DFT results

With PBE, we obtain for Si$_{3}$Ge$_{5}$ (P$\bar{4}$3m, no. 215) a density of 4.153 g/cm³, a mean distance to the nearest neighbour of 2.435 Å, a lattice constant a of 5.635 Å and a mean distance from the Ge site to its 4 nearest neighbours of 2.446 Å.
Calculations on NaScPBr (R3m, no. 160) with PBE yield a density of 3.114 g/cm³, a mean distance to the nearest neighbour of 2.749 Å, a lattice constant a of 3.950 Å, a lattice constant c of 21.17 Å and a mean distance from the Na site to its 6 nearest neighbours of 3.022 Å.
With PBE, we obtain for CdSc$_{2}$S$_{4}$ (I$\bar{4}$, no. 82) a density of 2.849 g/cm³, a mean distance to the nearest neighbour of 2.471 Å, a lattice constant a of 5.794 Å, a lattice constant c of 11.48 Å and a mean distance from the Sc site to its 4 nearest neighbours of 2.455 Å.
Calculations on InSbNAs (P3m1, no. 156) with r²SCAN yield a density of 5.971 g/cm³, a mean distance to the nearest neighbour of 2.346 Å, a lattice constant a of 4.125 Å, a lattice constant c of 6.143 Å and a mean distance from the Sb site to its 3 nearest neighbours of 2.397 Å.
With r²SCAN, we obtain for Mg$_{3}$Y$_{2}$Bi$_{4}$ (P$\bar{4}$3m, no. 215) a density of 5.395 g/cm³, a mean distance to the nearest neighbour of 2.990 Å, a lattice constant a of 6.942 Å and a mean distance from the Bi site to its 5 nearest neighbours of 3.000 Å.
With r²SCAN, we obtain for Zr3V2N5 (Immm) a density of 6.614 g/cm³, a mean distance to the nearest neighbour of 2.211 Å, a lattice constant a of 3.168 Å, a lattice constant b of 4.474 Å, a lattice constant c of 15.79 Å and a mean distance from the Zr site to its 6 nearest neighbours of 2.241 Å.
With PBE+D3(BJ), we obtain for WReSSe$_{3}$ (P3m1, no. 156) a density of 9.435 g/cm³, a mean distance to the nearest neighbour of 2.489 Å, a lattice constant a of 3.204 Å, a lattice constant c of 12.65 Å and a mean distance from the Re site to its 6 nearest neighbours of 2.529 Å.
With LDA, we obtain for MnS (Fm$\bar{3}$m, no. 225) a density of 5.230 g/cm³, a mean distance to the nearest neighbour of 2.399 Å, a lattice constant a of 4.798 Å and a mean distance from the S site to its 6 nearest neighbours of 2.399 Å. As measured, MnS (α, Fm-3m) has a density of 3.99 g/cm³ (pycnometry).
With PBE, we obtain for ZrTiS$_{4}$ (P4/nbm, no. 125) a density of 3.734 g/cm³, a mean distance to the nearest neighbour of 2.397 Å, a lattice constant a of 6.296 Å, a lattice constant c of 5.999 Å and a mean distance from the S site to its first shell of neighbours of 2.339 Å.
Calculations on BaHf₂O₆Sr (Fm3̄m, no. 225) with r²SCAN yield a density of 7.883 g/cm³.
Calculations on AgCuAl$_{2}$S$_{4}$ (I$\bar{4}$, no. 82) with PBE yield a density of 3.644 g/cm³, a mean distance to the nearest neighbour of 2.319 Å, a lattice constant a of 5.518 Å and a mean distance from the Al site to its 4 nearest neighbours of 2.282 Å.
With PBE+D3(BJ), we obtain for AuAgBrI (P3m1, no. 156) a density of 7.409 g/cm³, a mean distance to the nearest neighbour of 2.819 Å, a lattice constant a of 4.316 Å, a lattice constant c of 21.33 Å and a mean distance from the Ag site to its 7 nearest neighbours of 2.859 Å.
With PBEsol, we obtain for rock-salt GeS (Fm$\bar{3}$m, no. 225) a density of 4.575 g/cm³, a mean distance to the nearest neighbour of 2.668 Å, a lattice constant a of 5.337 Å and a mean distance from the S site to its 6 nearest neighbours of 2.668 Å. In experiments on GeS (amorphous), the density is 3.31 g/cm³.
With PBE, we obtain for Na$_{2}$TaNbO$_{6}$ (R$\bar{3}$, no. 148) a density of 5.668 g/cm³, a mean distance to the nearest neighbour of 2.083 Å, a lattice constant a of 5.546 Å, a lattice constant c of 13.72 Å and a mean distance from the Na site to its 3 nearest neighbours of 2.441 Å.
Calculations on SnPI (P3m1) with PBE+D3(BJ) yield a density of 5.477 g/cm³, a mean distance to the nearest neighbour of 2.781 Å, a lattice constant a of 3.964 Å, a lattice constant c of 6.163 Å and a mean distance from the Sn site to its 3 nearest neighbours of 2.569 Å.
With PBE+D3(BJ), we obtain for Re$_{2}$Se$_{3}$Te (P3m1, no. 156) a density of 10.05 g/cm³, a mean distance to the nearest neighbour of 2.548 Å, a lattice constant a of 3.307 Å and a mean distance from the Re site to its 6 nearest neighbours of 2.570 Å.